First-principles data

Calculations on the gas-phase conversion of W(CH3)5(OH) to W(CH3)4(OH)2 via protonolysis by H2O with release of CH4 with PBE0-D3(BJ)//ωB97X-D3(BJ) (remark: the same calculation in ωB97M-V missed its lab check on activation energies) yield a H(TS) − H(separated reactants) at 298 K on the singlet (S = 0) surface of 40.7 kJ mol⁻¹. Calculations on the gas-phase conversion of Ga(CH3)2F to Ga(CH3)F2 via protonolysis by HF with release of CH4 with PBE0-D3(BJ)//ωB97X-D3(BJ) (remark: the same calculation in ωB97M-V missed its lab check on activation energies) yield a H(TS) − H(separated reactants) at 298 K on the singlet (S = 0) surface of 20.5 kJ mol⁻¹. Calculations on the gas-phase ligand-exchange reaction RhH(CO)4 + In(CH3)3 → Rh(CH3)(CO)4 + InH(CH3)2 with PW6B95-D3(BJ)//ωB97X-D3(BJ) (remark: not checked against measurements; a far lower saddle may exist) yield a H(TS) − H(separated reactants) at 298 K on the singlet (S = 0) surface of 154.6 kJ mol⁻¹. With r2SCAN-D4//ωB97X-D3(BJ), we obtain for the formation of RhH2F(CO)3 from RhH(CO)3 and HF by gas-phase oxidative addition (remark: the same calculation in ωB97M-V missed its lab check on activation energies) a H(TS) − H(separated reactants) at 298 K on the singlet (S = 0) surface of 109.7 kJ mol⁻¹. Calculations on the gas-phase abstraction Ti(N(CH3)2)2Cl2 + H → Ti(CH3NCH2)(N(CH3)2)Cl2 + H2 with r2SCAN-D4//ωB97X-D3(BJ) (remark: the same calculation in ωB97M-V missed its lab check on activation energies) yield an enthalpy barrier at 298 K with respect to the free reactants on the doublet potential energy surface of -16.2 kJ mol⁻¹. Calculations on the gas-phase conversion of SiCl2(OH)2 to SiCl(OH)3 via protonolysis by H2O with release of HCl with PW6B95-D3(BJ)//ωB97X-D3(BJ) (remark: the same calculation in ωB97M-V missed its lab check on activation energies; part of the path wasn't followed, so the barrier may be higher) yield a H(TS) − H(separated reactants) at 298 K on the singlet (S = 0) surface of 47.0 kJ mol⁻¹. With CCSD(T)//ωB97X-D3(BJ), we obtain for the gas-phase conversion of SiH2Cl2 to SiH3Cl via protonolysis by H2 with release of HCl (remark: the same calculation in ωB97M-V missed its lab check on activation energies) a H(TS) − H(separated reactants) at 298 K on the singlet (S = 0) surface of 226.1 kJ mol⁻¹. With ωB97M-V//ωB97X-D3(BJ), we obtain for the gas-phase conversion of WO2Cl2 to WO2(CH3S)Cl via protonolysis by CH3SH with release of HCl (remark: this method missed its lab check on activation energies) a H(TS) − H(separated reactants) at 298 K on the singlet (S = 0) surface of 55.7 kJ mol⁻¹.